| crystal | symmetry | case | method | remark | result |
|---|---|---|---|---|---|
| BiIn4 | P-3m1, No. 164 | +3.6% [0001]/[11-20] shear strain | PBEsol | - | density of states within about 0.2 eV of the Fermi level 0.423 states/eV per atom; energy relative to the unstrained cell 1.421 meV/atom; shear stress 0.426 GPa |
| Zr2S | P63/mmc, No. 194 | - | rev-vdW-DF2 | - | density of states within about 0.2 eV of the Fermi level 0.436 states/eV per atom |
| Cu2Pt3Ti | Cmmm, No. 65 | - | BEEF-vdW | - | density of states within about 0.2 eV of the Fermi level 0.406 states/eV per atom |
| WCo6 | I4/mmm | - | PBEsol+SOC | doubtful | density of states within about 0.2 eV of the Fermi level 1.185 states/eV per atom |
| TcF6 (technetium(VI) fluoride) | R-3, No. 148 | at 2 gigapascals | r2SCAN+D3(BJ) | - | density of states within about 0.2 eV of the Fermi level 1.625 states/eV per atom |
| Ti4Fe5Ga | P4/mmm | - | r2SCAN | - | density of states within about 0.2 eV of the Fermi level 0.294 states/eV per atom |
| BaMgCu | P4/nmm | on the lattice of BaMgAu | r2SCAN+rVV10 | - | density of states within about 0.2 eV of the Fermi level 0.766 states/eV per atom |
| Heusler MnNi2Sb | Fm-3m | +1% uniaxial strain along [001] | LDA | - | density of states within about 0.2 eV of the Fermi level 0.551 states/eV per atom; mean Fermi velocity 4.425 10⁵ m/s; spin polarisation near the Fermi level -12.11 %; largest spin moment on one atom 3.771 μB |
| NiCeSi | I41md, No. 109 | - | HSE06 | - | density of states within about 0.2 eV of the Fermi level 0.674 states/eV per atom |
| Hg3MnSe4 | P-43m, No. 215 | - | r2SCAN+rVV10 | - | density of states within about 0.2 eV of the Fermi level 0.034 states/eV per atom; spin polarisation near the Fermi level 86.52 %; largest spin moment on one atom 4.359 μB |
| NiRu2Ti | P4/mmm, No. 123 | cell parameters taken from WRu2Ni | LAK | - | density of states within about 0.2 eV of the Fermi level 0.965 states/eV per atom; mean Fermi velocity 3.954 10⁵ m/s; spin polarisation near the Fermi level 1.32 %; largest spin moment on one atom 0.232 μB |
| FeLaMg2Ba | P4/mmm, No. 123 | (001) biaxial strain, ε = -1% | AM05 | - | density of states within about 0.2 eV of the Fermi level 0.889 states/eV per atom |